r2SCAN0 run on monoclinic YLuB2O6 (C2/m) finished: formation energy = -3.4 eV/atom
HSE06 with spin-orbit coupling where it matters, averaged at 300 K, over all directions run on cubic Lu4C3 (I-43d), carriers: holes finished: mean hole mass in HSE06 = 0.29 mₑ